Ba₃AcFe₄O₁₂ (Im3̄m); r²SCAN+U; bulk modulus K 162 GPa
Y3RhTe4 (I-42d); r²SCAN+rVV10; bulk modulus K 74 GPa
Tl₃SrInTe₃ (Fmm2); r²SCAN+rVV10; bulk modulus K 28 GPa
UNi₂Si₂ (I4/mmm); DFT (r2SCAN); bulk modulus K 147 GPa
SnGeF₈ (Cmmm); r²SCAN+rVV10; bulk modulus K 62 GPa
Ti₃Ni₇Al₅ (R3m); DFT (PBE); bulk modulus K 148 GPa
KSmS₂ (R3̄m); r²SCAN+rVV10; bulk modulus K 47 GPa
NiNbSe₂ (P6₃/mmc); DFT (PBE); bulk modulus K 123 GPa
Y2NiAuAl6 (P4mm); DFT (r2SCAN); bulk modulus K 99 GPa
YCuGe (P6₃/mmc); DFT (r2SCAN); bulk modulus K 96 GPa
L12 TiNi₃ (Pm3̄m); DFT (r2SCAN); bulk modulus K 213 GPa
EuCuBi (P63/mmc); DFT (r2SCAN); bulk modulus K 48 GPa